Computed values

Task: estimate the r2SCAN+rVV10 result for C₁₂H₂₆Cl₂N₂O₄Pd in P-1.
Answer: C11 33.6 GPa, C12 11.8 GPa, C13 12.5 GPa, C22 22.2 GPa, C23 10.1 GPa and C33 27.0 GPa

Q: What does r2SCAN give for In₂Mg₂Ca₂N in I4₁/amd?
A: The C11 is 120 GPa, the C12 is 9.6 GPa, the C13 is 38.7 GPa, the C33 is 89.1 GPa, the C44 is 53.8 GPa and the C66 is 30.2 GPa.